Simulation summary

compound & case & theory & remark & solute binding energy at the most stable site relative to an interstitial site in bulk Si, negative if bound [eV] \\
\hline
interstitial H at the Σ3 (112)[1-10] symmetric tilt grain boundary in diamond-cubic Si & charge number -1, interfacial solute concentration of one atom per 1.45 nm^2 & hybrid DFT (HSE06) & not checked against measurements; no finite-size charge correction & -0.69 \\